DFT results

Q: What does rigid-ion Morse (force field) give for Al4Zr3O12 (R-3, rhombohedral)?
A: The volume per atom is 10.4 Å3/atom.

Task: estimate the r2SCAN result for Sr4RuO6 (R-3c, rhombohedral).
Answer: volume per atom 14.9 Å3/atom

Q: What does SevenNet-l3i5 (machine-learned potential) give for CaLaNiCu (Amm2)?
A: The volume per atom is 23.2 Å3/atom.

Task: estimate the PET-OMat-S (machine-learned potential) result for La4CoPd3Ge4N4 (I-42m, tetragonal).
Answer: volume per atom 17.3 Å3/atom

Q: What does PBEsol give for K2LiHgF6 (Fm-3m, cubic)?
A: The volume per atom is 14.5 Å3/atom.

Task: estimate the MACE-MPA-0 (machine-learned potential) result for Rb2SrZn2SeS3 (Cm, monoclinic).
Answer: volume per atom 28.3 Å3/atom

Q: What does HSE06 give for ZnIn2SeS3 (Cm)?
A: The volume per atom is 25.1 Å3/atom.

Task: estimate the PBEsol result for Mg2HgZn2Te5 (Imm2, orthorhombic).
Answer: volume per atom 31.3 Å3/atom